PBEsol on HSE06 geometries run on quartz (SiO2) in P3221, Cu substituting for Si, charge +1, spin 2, about C2 symmetry, nucleus: Si with 4 O at 1.60 to 1.65 Å, 3.08 Å from the atom with the most spin, mean of 2 alike (remark: a lower, rearranged state exists) finished: net spin within the atom's Voronoi cell = 0.005 electrons
PBE0-D3(BJ)//ωB97X-D3(BJ) run on gas-phase dissociative ionization e⁻ + MoO2Cl(OiPr) → MoOCl(OiPr)⁺ + O + 2 e⁻ (remark: not checked against measurements) finished: 0 K thermochemical limit for the reaction = 14.09 eV
HSE06-D3(BJ)//r²SCAN+rVV10 run on amorphous HfO2 with 6.7 OH per nm², reaction O-H* + Hf(OtBu)4 → O-Hf(OtBu)3* + tBuOH (Hf(OtBu)4 = tetrakis(tert-butoxo)hafnium) at a full inhibitor layer of butylphosphonic acid (bound by BuPO3H2 + OH* → PC4H10O3* + H2O; 3.3 per nm²), less one molecule per cell,, 1.19 nm² cell (remark: not checked against measurements; a surface atom is drawn up, over an unknown barrier; one patch of a glass that a learned potential made) finished: final-state energy with products adsorbed, relative to reactants at infinite separation = -0.79 eV
r²SCAN+rVV10 run on amorphous SiBCN containing 8 atomic percent hydrogen (modeled as Si28B24N54C8H10), reaction Si-C + NH3 → Si-NH2 + H-C of one molecule with one Si-C bond, for one 1.93 Å Si–C bond selected for low transition-state energy, attacked Si coordinated by 3 N and 1 C, leaving C by 2 B and 2 Si, at 95°, 112° and 129° to the breaking bond (remark: this method missed its lab check on reaction energies; the glass is a bond-switching model; this glass's gap and easiest reactions may be those of defects) finished: net reaction energy E_rxn (reference: molecule in vacuum and empty glass matrix, negative values favorable) = -0.58 eV
rev-vdW-DF2 run on surface reaction CH3_ads → CH2_ads + H_ads on single-crystal Pt(111) (remark: not checked against measurements) finished: energy change of the surface reaction, each species adsorbed on its own = 0.09 eV
rev-vdW-DF2 run on gaseous C2H8ClNOSi (SMILES C[N+]1(C)O[SiH2-]1Cl), from the crystal with space group P-1, 2 formula units per primitive cell finished: dipole moment magnitude = 4.14 D, harmonic frequency of the softest vibrational mode = 89 cm⁻¹, ⟨Si–Cl⟩ = 2.079 Å, ⟨Si–O⟩ = 1.681 Å, ⟨Si–N⟩ = 2.223 Å
r²SCAN+rVV10//rev-vdW-DF2 run on SiH3SiH2 on O-precovered Mo(110) (8.0 O/nm²), 1.12 nm² surface supercell (remark: the same calculation in rev-vdW-DF2 missed its lab check on clean surfaces; the layer rearranges into a higher form than its reference, and a lower one may exist; an adsorbate has partly split) finished: reaction energy of formation from gaseous SiH4 and gaseous H2 = -2.34 eV, change in adsorption energy relative to the clean surface (positive = weaker binding) = 0.14 eV
transition-state theory on PBE0-D3(BJ) with Lindemann falloff run on gas-phase reaction AlHBr2 → AlBr + HBr (remark: the same calculation in ωB97M-V missed its lab check on main-group rates) finished: log10 of the rate constant in s⁻¹ at 300 °C in 100 Pa of N2 = -10.9
LAK on r²SCAN geometries run on amorphous In-Ga-Zn oxide (In:Ga:Zn = 3:1:1), O atom (bonded to 4 In; 3.87 Å from the defect) at an O vacancy (charge 0; the missing O was bonded to 2 In, 1 Ga and 1 Zn; nearest metals In at 1.4 Å, Ga at 1.7 Å, Zn at 2.5 Å, In at 2.5 Å and In at 3.7 Å) (remark: such values missed their lab check; a learned potential made the glass) finished: ¹⁷O quadrupole coupling C_Q (eQV_zz/h) = 1.73 MHz
harmonic transition-state theory on r²SCAN+rVV10//rev-vdW-DF2 run on the reaction Mo(NH3)F6* → Mo(NH2)(HF)F5* on Mo/N-terminated β-Mo2N(001) (remark: the same calculation in rev-vdW-DF2 missed its lab check on barriers; may include the slab's own magnetism; the program warned about an electronic state; only an estimate, as no saddle converged) finished: log10(kf/s⁻¹) at 200 °C = -4.1, log10(kf/s⁻¹) at 300 °C = -1.0, log10(kf/s⁻¹) at 400 °C = 1.2, log10(k_−1/s⁻¹), reverse step, T = 300 °C = 6.9
LDA on r²SCAN+rVV10 geometries run on substrate-free TiO2 film (tetragonal rutile, P42/mnm) with (100) orientation and 6 layers of cations, 3 adsorbed H2O per face in a 2×2 cell (54 Å²) (remark: not checked against measurements; these methods wrongly put other TiO2 phases below rutile) finished: excess energy over bulk rutile (space group P42/mnm) and isolated H2O at 0 K = -70.7 meV per cation
scalar-relativistic r²SCAN run on an isolated pair of neutral Sn and Bi atoms, lowest electronic state found, head-on collision, by centre-of-mass energy (remark: not checked against measurements) finished: minimum interatomic separation R_min in a collision at 300 eV = 1.045 Å, minimum interatomic separation R_min in a collision at 1000 eV = 0.782 Å, minimum interatomic separation R_min in a collision at 3000 eV = 0.574 Å
r²SCAN-D4//ωB97X-D3(BJ) run on bond scission in a free CH2FCN molecule to form CH2F and CN, parent molecule: fluoroacetonitrile (remark: not checked against measurements) finished: BDE at 0 K = 4.77 eV
r2SCAN meta-GGA run on amorphous In-Ga-Zn oxide (In:Ga:Zn = 2:2:1), O atom (bonded to 1 In, 1 Ga and 2 Zn; 3.90 Å from the defect) at interstitial H (charge -1; as H on metal; nearest metals Zn at 1.8 Å, In at 1.8 Å, Ga at 2.5 Å, Ga at 3.1 Å and In at 3.2 Å) (remark: such values missed their lab check; a learned potential made the glass; usually not the lowest form at this charge) finished: ¹⁷O quadrupole coupling C_Q (eQV_zz/h) = -2.35 MHz, quadrupolar asymmetry = 0.81
rev-vdW-DF2 run on reaction Rh(hfac)* → Rh(CF3C(O)CC(CF3)O)* + H* on Rh(211), hfac: hexafluoroacetylacetonate (remark: this method missed its lab check) finished: activation energy from the adsorbed reactant = 1.04 eV
rev-vdW-DF2 run on Si(001)-2×1 with all other surface sites capped by H, band of the symmetric Si-H stretch of SiH3 bonded to Ge (one mode per cell) at the reacting site after the step SiH4(g) → SiH3* + H* (at the two atoms of one dimer (bare Si and bare Ge)), 2.4 nm² supercell (remark: the product may have lower forms) finished: d_avg of the bonds involved in the stretching mode = 1.496 Å
HSE06 (relaxed in HSE06) run on a-In-Zn-O (In:Zn = 2:1) containing an O_i defect, at a site where it rests at charge 0 as a peroxide ion, with O bonded to In at 2.18 Å, In at 2.28 Å, In at 2.38 Å, In at 2.59 Å, and O bonded to In at 2.23 Å, In at 2.33 Å, In at 2.49 Å (remark: a learned potential made the glass; not checked against measurements, and a related check on crystals missed; one site in one model) finished: transition level (0/-2) above Ev = 1.30 eV
PBEsol on r²SCAN geometries run on added Si atom in a-TiN, initially placed in the largest voids and relaxed, averaged over sites (remark: the same calculation in r2SCAN missed its lab check; a learned potential made the glass; the glass settled further at some sites; single hops understate the barrier to diffusion) finished: lowest hopping barrier (single jump) = 1.98 eV, solution energy at the transition state of the lowest-barrier hop (bulk Si reference) = 2.04 eV
GGA-PBEsol run on vacancy-compensated Ca-doped Pca2₁ Hf0.5Zr0.5O2, Ca on 3.12% of cation sites and vacancies on 1.56% of O sites, coherent with the (111) plane of the polar phase at 0% biaxial strain, in its own most stable orientation, one SQS supercell (Zr16Hf15CaO63) (remark: not checked against measurements) finished: relative energy (polar Pca2_1 film = 0) = 0.0 meV per formula unit
r2SCAN meta-GGA run on Σ9 (221)[1-10] symmetric tilt grain boundary in CsCl-type IrAl (remark: not checked against measurements) finished: GBE = 1.527 J/m^2, V_exc per unit area = 0.48 Å
B2GP-PLYP-D3(BJ)//ωB97X-D3(BJ) run on gaseous ZnMe(Me-amd), name: (N,N'-dimethylacetamidinato)(methyl)zinc (remark: not checked against measurements) finished: vertical IP = 7.59 eV, adiabatic ionization energy = 7.39 eV
DD-RSH-CAM run on alpha-GeSe, Mg at an interstitial site (remark: this charge state isn't settled) finished: Mg–Se nearest-neighbour bond length for charge +2 = 2.53 Å
r2SCAN meta-GGA run on a-InGaO (In:Ga = 1:1), In atom (neighbours O at 2.04, 2.06, 2.09 and 2.23 Å; H at 1.87 Å; nearest metal Ga at 3.00 Å; 1.87 Å from the defect) at an O vacancy holding one H (charge +1; as H on metal; the missing O was bonded to 3 In; nearest metals In at 2.0 Å, In at 2.1 Å, In at 2.5 Å, Ga at 3.2 Å and In at 3.5 Å) (remark: such values missed their lab check, which had only other elements; a learned potential made the glass) finished: indium-115 quadrupolar coupling C_Q = 250 MHz, quadrupolar asymmetry = 0.21
DD-PBE0 run on F on O's site in amorphous InGaZnO4 (cooled at 3 K/ps), at an O site originally bonded to Zn at 1.99 Å, In at 2.03 Å, In at 2.05 Å, Fermi level at the conduction band minimum, against ½F2 and ½O2 (remark: a learned potential made the glass; not checked against measurements; one site in one model) finished: E_f (q = +1) = -0.58 eV